Calculated properties

MnFe4Ga (P-1) | r²SCAN | maximum on-site magnetic moment: 3.43 μ_B | J<sub>s</sub>: 2.15 T | unsigned degree of spin polarisation at E<sub>F</sub>: 42 % | energetic preference for ferromagnetism over the lowest-lying alternative ordering: 59 meV per magnetic atom
BiNiO<sub>4</sub> (#109) | r2SCAN+U | maximum on-site magnetic moment: 1.17 μ_B | J<sub>s</sub>: 0.17 T | energetic preference for ferromagnetism over the lowest-lying alternative ordering: 39 meV per magnetic atom